Simulation summary

r²SCAN predicts that interstitial Si in cubic La$_{2}$O$_{3}$ (Ia-3, #206) has a minimum Si–O interatomic distance in charge state +4 of 1.64 Å.

DD-RSH-CAM gives Si incorporated on the Mg sublattice in orthorhombic MgZnO$_{2}$ (Pmc2$_{1}$, #26) (chemically ordered alloy) (remark: this charge state isn't settled) a minimum Si–O interatomic distance in charge state +2 of 1.64 Å and a Δr(Si) from the lattice site, q = +2 of 0.02 Å.